Simulation summary

Cl substituting for Si at the coincidence interface of B20 CoSi(001) with Ta-terminated WC-type TaN(0001), most energetically favourable site, 1 impurity atom per 1.54 nm², cell matching 8:21, misorientation 0°, strain on TaN -0.5%/-1.5% | r2SCAN (remark: an idealized interface, with no sites tried inside the TaN; the host has moments that may be an artifact; the interface was relaxed in a higher electronic state) | shortest Cl-Co distance from the solute: 2.07 Å | shortest Cl-Ta distance from the solute: 2.40 Å | shortest Cl-Si distance from the solute: 2.75 Å | net Bader charge of the Cl solute: -0.67 e | m_Hirshfeld of the Cl solute: 0.00 μB | volume of the Voronoi polyhedron around the Cl solute: 13.5 Å^3
rocksalt-structured GaN with substitutional Dy at a cation fraction of 33.3%, stress-free, Ga32Dy16N48 SQS supercell, one configuration | r2SCAN+rVV10 | cell volume per cation: 23.89 Å^3
substrate-free ZrO2 film 6 cation layers thick, cut parallel to the (001) plane of the tetragonal P42/nmc crystal, indices for (a, b, c) = (3.6, 3.6, 5.2) Å, 4 H2O(ads) per 26 Å² on each side | r2SCAN+rVV10 (remark: the same calculation in HSE06 missed its lab check; it may have no barrier to the lower form; some molecules are loosely bound and turn easily; sensitive to the arrangement of H; only metastable; the k-mesh can miss a band edge) | IP (bulk VBM, average of both sides): 7.53 eV
Ti(N(CH3)2)Cl adsorbed on N/Ti-terminated TiN(100) | rev-vdW-DF2 | closest Ti(ads)–N(surf) contact: 1.88 Å | shortest Ti(adsorbate)–Ti(surface) bond length: 2.86 Å | closest N(ads)–Ti(surf) contact: 2.30 Å | closest Cl(ads)–Ti(surf) contact: 2.70 Å | d_Ti–N of the adsorbed species: 2.05 Å | d_C–N of the adsorbed species: 1.47 Å
Ir (Fm-3m), in shear on (001) along [100], other stresses relaxed | r2SCAN (remark: not checked against measurements; in r2SCAN an instability sets in before the peak) | engineering shear strain γm corresponding to the stress maximum: 14 %
ZnO, N substituting for O complexed with Sn substituting for Zn, charge +1, atom: O with 1 Sn at 2.00 Å and 3 Zn at 2.03 to 2.08 Å, 2.0 Å from the defect | r2SCAN ΔSCF (remark: such values missed their lab check) | O 1s core-level shift relative to the perfect crystal: 1.17 eV | initial-state component of the oxygen 1s XPS chemical shift, referenced to the defect-free host: 1.30 eV | core-hole screening component of the oxygen 1s XPS chemical shift vs. the defect-free crystal: -0.13 eV
CoSi2, B-steps, running along a close-packed direction with triangular microfacets, on the (111) surface, fluorite phase, stoichiometric monolayer step from vicinal (221), unreconstructed 10.8 Å terraces topped by an intact Si-Co-Si triple layer, PBEsol-preferred edge termination at the middle of the chemical potential range, its most undercoordinated atom Co with 6 neighbors | PBEsol (remark: the same calculation in r2SCAN+rVV10 missed its lab check) | step formation energy E_step per unit cell along the step: 648 meV | ledge energy per unit length: 172.4 meV/Å
Ge (Fd-3m), In_Ge at the (111) CTB, q = 0, incl. its charge carrier as under heavy doping, this site minus the bulk site | r2SCAN (VASP) (remark: not checked against measurements) | E_seg (hexagonal stacking, 1.2 Å from the fault midplane): -0.043 eV | segregation energy in a cubic-stacked layer 2.1 Å from the fault centre: -0.021 eV | segregation energy in a cubic-stacked layer 4.5 Å from the fault centre: -0.002 eV | segregation energy in a cubic-stacked layer 5.3 Å from the fault centre: -0.002 eV
dimerized Si(100) (2×1) with a monolayer of H, one on each dimer atom, C atom (in CH3; bonded to 3 H, and to Si of the surface; one of 2 alike) of reacted InMe3 (split into CH3In (on Si) and 2 × CH3 (on Si)), adsorbed at an areal density of 0.85/nm² | HSE06 ΔSCF on r2SCAN+rVV10 geometries (remark: its lab check passed, but had no case like this; other products may be lower) | C 1s XPS binding energy referred to the vacuum level of the surface before adsorption and calibrated to a single measured peak: 288.94 eV
amorphous SiO2 film surface with an areal OH density of 4.1/nm², bis(ethylcyclopentadienyl)ruthenium adsorbed on a full inhibitor layer of acetic acid (bound by AcOH + OH* → C2H3O2* + H2O; 3.4 per nm²), surface cell area 1.45 nm² | transition-state theory on r2SCAN+rVV10 (remark: not checked against measurements; one patch of a glass that a learned potential made; the slab has a lower form; with estimated vibrations) | activation energy for molecular desorption from the Arrhenius equation at 250 °C: 0.70 eV | log10 of the pre-exponential for desorption of the adsorbed molecule without reaction, in s⁻¹, at 250 °C: 18.2 | log10 of the molecular desorption rate constant in s⁻¹ at 150 °C: 9.9 | log10 of the molecular desorption rate constant in s⁻¹ at 250 °C: 11.5 | log10 of the molecular desorption rate constant in s⁻¹ at 350 °C: 12.6
ScAl3 (Pm-3m), Al interstitial, near-⟨100⟩ Al-Al split interstitial on the Al site | PBEsol + dilute-defect thermodynamics with r2SCAN vibrations (remark: not checked against measurements) | log10 of the equilibrium defect site fraction (per lattice site) at 400 °C, on-stoichiometry: -20.6 | log10 ceq (per lattice site) at 400 °C, Al-rich by 0.2 at.%: -18.3 | log10 ceq (per lattice site) at 400 °C, Sc-rich by 0.2 at.%: -22.7
Ta(111)/w-Al0.67Sc0.33N(0001)/Ta(111) capacitor in short circuit, 8 cation planes thick, ordered alloy with zigzag chains of the rarer cation, bcc Ta strained to fit the film, single domain | PBEsol on r2SCAN+rVV10 geometries (remark: not checked against measurements; the electrode is strained by up to 5.3%; an electrode reconstructed; an interface reacted) | electric field in the film perpendicular to the interfaces (positive in the polarisation direction): -2.5 MV/cm
adsorbed Al atom on the La termination of C15 Al2La(331), without reconstruction, thermodynamically most stable termination | r2SCAN (remark: not checked against measurements; a lower path may exist; uses lower magnetic states in which it wasn't relaxed; this ideal face wouldn't be stable in equilibrium) | attempt frequency ν0 (Vineyard) across [-110]: 56 THz | imaginary frequency of the transition state across [-110] (absolute value): 3.2 THz
the reaction cyclo[CH2CH2CH2CH2CH2CH2]* → cyclo[CH2CH2CH2CH2CH2CH]* + H* on Ru(0001) | r2SCAN+rVV10//rev-vdW-DF2 (remark: not checked against measurements) | ΔrE for separately adsorbed species: -0.24 eV
beta-Si3N4, C substituting for N, charge -1, on the N site with 3 Si at 1.73 to 1.74 Å, atom: N with 3 Si at 1.71 to 1.75 Å, 2.8 Å from the defect | HSE06 ΔSCF on r2SCAN geometries (remark: such values missed their lab check) | nitrogen 1s core-electron binding energy minus its value at the same site in the defect-free lattice: -0.78 eV | N 1s binding energy minus its site-averaged value in the defect-free lattice: -1.09 eV
CH3NH adsorbed on Si-terminated PtSi(011) (axes b < a < c) | rev-vdW-DF2 | closest N(ads)–Si(surf) contact: 1.71 Å | d_C–H of the adsorbed species: 1.10 Å | d_C–N of the adsorbed species: 1.46 Å | d_N–H of the adsorbed species: 1.02 Å
bare Cu(111), O atom (in MoO2; bonded to Mo) of the adsorbed product of the step MoO2Cl* → MoO2* + Cl* (earlier: MoO2Cl2 dissociates at its bond to Cl), coverage 1.14 per nm² | RPBE ΔSCF on r2SCAN+rVV10 geometries (remark: its lab check passed, but had no case like this; the product may have lower forms) | O 1s binding energy (referenced to the Fermi level, calibrated to one measured line): 529.25 eV
amorphous oxide with a metal composition of In:Ga:Zn = 5:1:3, Ga atom (bonded to 4 O; 2.61 Å from the defect) at an O vacancy holding two H (charge 0; as two H on metals; the missing O was bonded to 3 In and 1 Ga; nearest metals Ga at 1.9 Å, In at 2.3 Å, In at 2.3 Å, In at 2.4 Å and In at 3.5 Å) | LAK on r2SCAN geometries (remark: such values missed their lab check; a learned potential made the glass) | ⁷¹Ga quadrupole coupling C_Q (eQV_zz/h): 15.6 MHz
lone molybdenum atom on a free-standing one-layer 1H-MoSe2 membrane with a small pore of two neighbouring missing Se columns, at its final position after adsorption | r2SCAN+rVV10 (remark: this method missed its lab check) | d⊥ from the sheet mid-plane: 1.54 Å
t-ZrO2:Zn (P42/nmc) with 6.25% Zn on the cation sublattice and 3.12% charge-compensating V_O on the O sublattice, stress-free, Zr30Zn2O62 SQS supercell, one configuration | r2SCAN+rVV10 | mean Born dynamical charge of Zn: 2.41 e | mean Born dynamical charge of Zr: 5.37 e | mean Born dynamical charge of O: -2.68 e
single Ti atom on suspended single-layer 1T-PtS2 with one V_S in the top face, adsorbed state for incidence from below | r2SCAN+rVV10 (remark: this method missed its lab check) | z − z_mid, with z_mid the mid-plane of the sheet: -2.18 Å
bare Mo(110) surface, reaction [C4H9S]* + HfCl4 → Cl* + [C4H9S]HfCl3* at a full inhibitor layer of butanethiol (bound by BuSH → C4H9S* + ½ H2; 5.9 per nm²), less one molecule per cell,, surface cell area 1.54 nm² | rev-vdW-DF2//r2SCAN+rVV10 (remark: not checked against measurements) | reaction energy with the products still adsorbed, referenced to the separated reactants: -0.94 eV
3-atom Ru cluster on bare NiSi(010), in the setting Pnma, whose b is the shortest axis, most stable structure found, including reactions with the surface | r2SCAN+rVV10 (remark: this method missed its lab check; may include a change of the surface itself; it reacts with the surface, and a lower structure may well be missing; the thin slab distorts; the surface is metastable, as it has a lower form) | binding energy per atom relative to isolated adatoms (positive = bound): -0.05 eV | formation energy per atom with respect to bulk metal: -0.30 eV | binding energy per atom relative to free atoms (positive = bound): 6.97 eV
B3-type AlN with B at 25% cation-site occupancy, stress-free, Al36B12N48 SQS supercell, one configuration | r2SCAN+rVV10 | cell volume per cation: 18.35 Å^3
GaN, W interstitial, M_tot = 0 μ_B at q = +6, M_tot = 1 μ_B at q = +5, metastable state at q = +5 | HSE06 (remark: the same atoms are lower as another defect; an unsure charge correction; such values missed their lab check) | Franck–Condon relaxation energy in charge state +6 after a vertical transition from charge state +5: 0.81 eV | HR factor, q = +6, starting at the q = +5 geometry: 24 | effective vibrational energy ħΩ of the charge +6 state along the +6/+5 configuration coordinate: 30 meV | Franck–Condon relaxation energy in charge state +5 after a vertical transition from charge state +6: 0.70 eV | HR factor, q = +5, starting at the q = +6 geometry: 22 | effective vibrational energy ħΩ of the charge +5 state along the +6/+5 configuration coordinate: 27 meV
ZnGaInO4 (P2/m), O monovacancy complexed with a H interstitial, cation-ordered structure, O site coordinated by 3 In + 1 Zn, average distance 2.12 Å, total magnetic moment 1 μB for q = +2 and 0 μB for q = +1, metastable configuration for q = +1 | r2SCAN + one-dimensional multiphonon theory with HSE06 coupling (remark: one charge is never the lowest (negative U); the pair isn't bound at some charges; one vibration describes it poorly; from an extrapolated curve; such values missed their lab check badly, and real capture can be far faster) | direct NMP hole capture cross section, 300 K, charge state +1: 3.4e-20 cm²
AlMe3 adsorbed on bare cubic TaN(100), distorted, non-dissociative adsorption, θ = 0.65 nm⁻² | r2SCAN+rVV10 (remark: the thin slab distorts; the surface is metastable, as it has a lower form) | surface deformation energy: 0.32 eV | molecular deformation energy on adsorption: 1.06 eV | interaction energy of adsorbate and substrate frozen in their adsorbed geometries: -3.85 eV | non-local van der Waals contribution to the adsorption energy: -0.58 eV
Al-terminated L12 Al3Sc(100) under a thin melt-quenched SiO2 layer, surface cell of 134 Å², layer of 38 atoms/nm², ensemble average over 2 samples | LAK + Boltzmann transport (remark: the same calculation in r2SCAN missed its lab check on pure metals; a learned potential made the layer) | degree of diffuse electron scattering, 1 - p (0 when purely specular): 0.675 | one surface's contribution to (ρ − ρ0)d in a thick film: 18.15 μΩ cm nm
V_O–F complex near the a-SiO2/a-InGaZnO4 interface, 3.1 angstroms inside the InGaZnO4 (amorphous) from interface 2 | r2SCAN (remark: one site in one model; a lower structure may be missing; not checked against measurements) | fluorine binding energy with respect to interstitial F 5.1 Å into amorphous InGaZnO4 (positive = bound), Fermi level at the valence-band maximum of amorphous InGaZnO4: 1.28 eV | energy to release F to an interstitial site 5.1 Å into amorphous InGaZnO4, Fermi level at mid-gap of amorphous InGaZnO4: 2.32 eV
H/Si0.5Ge0.5(100)-(2×1) at a coverage of one H on each dimer atom, etch step (*GeH)(*Si)2SiH + HCl(g) → (*GeH)(*Si)SiHCl + *SiH (HCl breaking the Si-Si back bond), initial d(Si–H) = 1.49 Å, d(Si–Si) = 2.35 and 2.36 Å, d(Si–Ge) = 2.46 Å at the reacting Si, 2.36 Å bond cleaved, 1.22 nm² supercell | transition-state theory on r2SCAN+rVV10 (remark: this method missed its lab check on barriers; a lower path may exist; one random arrangement of the alloy) | log10 of the forward rate per vacant site (s⁻¹) from the gas at a reactant partial pressure of 1 Torr and 25 °C: -16.5 | log10 of the forward rate per vacant site (s⁻¹) from the gas at a reactant partial pressure of 1 Torr and 250 °C: -8.0 | log10 of the forward rate per vacant site (s⁻¹) from the gas at a reactant partial pressure of 1 Torr and 600 °C: -3.4 | log base 10 of the per-second reaction rate constant of the adsorbed species at 25 °C: -10.0 | log base 10 of the per-second reaction rate constant of the adsorbed species at 250 °C: -0.6
reaction Rh(acac)(CO)2(g) + 1/2 SiH4(g) → Rh(s) + 1/2 SiH3OC(CH3)(CHC(CH3)(O))(g) + 2 CHCOH(g) + 1/2 CO2(g), acac: acetylacetonate | RPBE//rev-vdW-DF2 (remark: this method missed its lab check, putting depositions too far uphill) | reaction energy (electronic): 4.99 eV | Gibbs reaction energy at 200 °C, all gases at 1 bar each: 3.66 eV | Gibbs reaction energy at 300 °C, all gases at 1 bar each: 3.41 eV | Gibbs reaction energy at 400 °C, all gases at 1 bar each: 3.15 eV
HfBr4(ads) on clean Co(0001), non-dissociative adsorption, θ = 1.19 nm⁻² | rev-vdW-DF2 | shortest bond length between an Hf atom of the adsorbate and an Co atom of the surface: 2.28 Å